Crystal; Symmetry; Case; Theory; Average nearest-neighbor outward relaxation at the defect site [Å]; Displacement d_max of the most displaced host atom [Å]
ThAu; Cmcm, #63; neutral vacancy on the Au sublattice, +1.5% biaxial strain in the (001) plane, 24-atom supercell; GGA-PBEsol; -0.076; 0.176
CuAu-ordered In0.5Ga0.5Sb; -; neutral Ga-on-In antisite, 32-atom supercell; GGA-PBE; -0.128; 0.128
ordered Sc0.5In0.5N; R-3m, #166; neutral Sc-on-In antisite, 28-atom supercell; GGA-PBEsol; -0.052; 0.059
Mg4InSb; R-3m, #166; neutral Mg-on-In antisite, 24-atom supercell; GGA-PBEsol; 0.018; 0.030